Calculated properties

| crystal | space group | case | method | remark | result |
|---|---|---|---|---|---|
| rutile SnO2 | - | F at the O position, +1 charge state, excluding phonon scattering by free carriers, isotropic average | r²SCAN + T-matrix and Boltzmann transport | this method missed its lab check on dopants that give free carriers; the defect's scattering is probably a little low | critical defect density n_c for a 10% loss of lattice thermal conductivity (LTC) at 300 K 1.2e+20 cm^-3 |
| beta-Ga2O3 | C2/m | Cr on Ga's site, on the Ga site with 4 O neighbours at a mean 1.84 Å, net spin 1 μB at charge +2 and 2 μB at charge +1, in a metastable form at charge +1 | r²SCAN | such values missed their lab check | lattice relaxation energy in charge state +2, starting from the relaxed structure of charge state +1 0.94 eV; Huang-Rhys parameter for charge state +2, from the relaxed geometry of charge state +1 18; effective phonon energy at charge +2, +2/+1 configuration coordinate 44 meV; lattice relaxation energy in charge state +1, starting from the relaxed structure of charge state +2 1.06 eV; Huang-Rhys parameter for charge state +1, from the relaxed geometry of charge state +2 20; effective phonon energy at charge +1, +2/+1 configuration coordinate 46 meV |
| free-standing HfO2 slab (parent phase: polar orthorhombic Pca21, orientation: (010), cation layers: 6) | - | P ∥ c, 1 × (O → NH) per face, 26 Å² cell | HSE06 on r²SCAN+rVV10 geometries | not checked against measurements | γ_surf (mean of both faces, relative to the crystal and free NH3 and H2O at 0 K) 2.54 J/m2; formation energy relative to bulk monoclinic P21/c and gas-phase NH3 and H2O at 0 K 769.3 meV per cation; relative energy of the parent bulk polymorph, referenced to bulk monoclinic P21/c 72.4 meV per cation; reaction energy ΔE per replacement of O with NH on the pristine film, consuming NH3 and releasing H2O (negative if favourable) 1.014 eV |
| a-InGaZnO (In:Ga:Zn = 2:3:1) | - | Ga atom (bonded to 4 O and 1 H; to 4 O without the defect; 1.83 Å from the defect) at interstitial H (charge -1; as H on metal; nearest metals In at 1.8 Å, Ga at 1.8 Å, Zn at 2.8 Å, Ga at 3.0 Å and In at 3.1 Å) | HSE06 on r²SCAN geometries | such values missed their lab check; a learned potential made the glass; usually not the lowest form at this charge; the sign means little, as η is near 1 | ⁷¹Ga quadrupole coupling constant (C_Q) -20.1 MHz |
| low-density amorphous structure of InGaZnO4 at 5.53 grams per cubic centimetre | - | O atom (bonded to 1 In and 2 Ga; 2.63 Å from the defect) at interstitial H (charge -1; as a hydroxyl; nearest metals Ga at 2.4 Å, In at 2.8 Å, In at 2.8 Å, Ga at 2.9 Å and Zn at 2.9 Å) | r²SCAN | such values missed their lab check; a learned potential made the glass; it may ionize in a larger cell; metals trap two of the electrons, and in HSE06 such forms are almost never as stable as charge +1; includes a lasting rearrangement of the glass | ¹⁷O QCC (C_Q) 4.45 MHz; η_Q 0.72 |
| CH3OH* → CH2OH* + H* on Mo(110) precovered with 10.7 F/nm² | - | in-plane cell area 1.12 nm² | rev-vdW-DF2 | not checked against measurements; the layer rearranges into a lower form than its reference; the layer rearranges into a higher form than its reference, and a lower one may exist; the layer has a lower arrangement that the search missed | ΔE_rxn (species adsorbed separately) -0.02 eV |
| Ba2MgIr4Ge4 | Cmcm | DFT-r2SCAN optimised structure, b_0 < a_0 < c_0 | HSE | - | ballistic conductance per unit area across the (111) plane 0.190 ×10¹⁵ S/m² |
| manganese cluster containing 2 atoms on alpha-cristobalite SiO2(101), single silanol density 4.9 per nm² | - | lowest-lying isomer found, unreacted with the support | rev-vdW-DF2 | the same calculation in r2SCAN+rVV10 missed its lab check | binding energy per atom relative to isolated adatoms (positive = bound) 0.27 eV; energy cost of splitting off one atom as an isolated adatom 0.53 eV; binding energy per atom relative to free atoms (positive = bound) 0.65 eV |
| single Ge dopant replacing a host atom 2.5 Å under the Cu(110) surface | - | - | BEEF-vdW on rescaled rev-vdW-DF2 geometries | the same calculation in rev-vdW-DF2 missed its lab check on pure metals | E_sub (Ge replacing Cu, solid Ge and Cu as references) 0.13 eV; ΔE_seg (this site minus the equivalent site at 3.7 Å depth) 0.05 eV |
| the Σ21 (111) twist grain boundary in fcc Ir | - | - | PBEsol with spin–orbit coupling + Landauer transport | the same calculation in r2SCAN missed its lab check; may not be converged | specific resistance 0.465 fΩ m²; mean reflection coefficient for electrons 45.8 %; Landauer G/A 0.9840 ×10¹⁵ S/m² |
| clean RuAl(110) slab | - | Si atom (bonded to N and 3 C) of intact adsorbed SiMe3(NMe2), surface coverage 1.00 nm⁻² | r²SCAN on r²SCAN+rVV10 geometries | - | Bader effective charge of silicon in the ground state 2.84 e |
| isolated neutral Sn–Cs atom pair | - | zero of energy at infinitely separated atoms, lowest electronic state obtained | scalar-relativistic ωB97M-V | not checked against measurements | potential energy of interaction with the atoms 1.4 Å apart 69.07 eV; potential energy of interaction with the atoms 1.5 Å apart 48.91 eV; potential energy of interaction with the atoms 1.6 Å apart 34.69 eV; potential energy of interaction with the atoms 1.8 Å apart 17.35 eV; potential energy of interaction with the atoms 2 Å apart 8.498 eV; potential energy of interaction with the atoms 2.2 Å apart 3.964 eV |